Computed values

At the HSE06 level, Au5Na3S4 (#68) shows a computed direct band gap of 2.98 eV.
According to r2SCAN, ZnSnF6 (R-3) has a computed direct band gap of 4.65 eV.
At the HSE06 level, WCrO4 (#2) shows a computed direct band gap of 1.85 eV, a D_calc of 8.03 g/cc and an E_hull (compound itself excluded from the hull) of 44 meV/atom.
At the HSE06 level, ilmenite-type MgSnO3 (R-3) shows a computed direct band gap of 4.73 eV and a computed SOC-corrected band gap of 4.51 eV. As measured, MgSnO3 (phase not stated) has an optical gap of 3.38 eV (film, direct allowed, spray-deposited from 1:1 Mg:Sn solution, annealed at 500 C, Tauc plot).
At the HSEsol level, BiLiSe2 (#92) shows a computed direct band gap of 0.88 eV, a D_calc of 6.56 g/cc and an E_hull (compound itself excluded from the hull) of 22 meV/atom.
At the r2SCAN level, VLiCs2O4 (#36) shows a computed direct band gap of 4.46 eV.
At the r2SCAN+rVV10 level, AlSi2P (#160) shows a computed direct band gap of 1.85 eV.
At the HSE06 level, ZnSi2S (#160) shows a computed direct band gap of 2.14 eV, a D_calc of 3.16 g/cc and an E_hull (compound itself excluded from the hull) of 122 meV/atom.